DFT results

near-interfacial V_O defect containing 2 added F atoms, a-Al<sub>2</sub>O<sub>3</sub> on a-InGaZn<sub>4</sub>O<sub>7</sub> (1.9 Å into the amorphous Al2O3 from interface 1) was studied in r2SCAN (remark: one site in one model; a lower structure may be missing; not checked against measurements), where its E<sub>bind</sub> (>0 if bound) with respect to 2 separate F_i at 3.7 Å inside a-Al<sub>2</sub>O<sub>3</sub>, E<sub>F</sub> at the a-InGaZn<sub>4</sub>O<sub>7</sub> valence-band maximum equals 2.01 eV, its binding energy relative to 2 separated F interstitials 3.7 Å deep in amorphous Al<sub>2</sub>O<sub>3</sub> (positive for binding), with the Fermi level at the a-InGaZn<sub>4</sub>O<sub>7</sub> midgap equals 2.01 eV and its binding energy relative to 2 separated F interstitials 3.7 Å deep in amorphous Al<sub>2</sub>O<sub>3</sub> (positive for binding), with the Fermi level at the a-InGaZn<sub>4</sub>O<sub>7</sub> CBM equals 2.01 eV.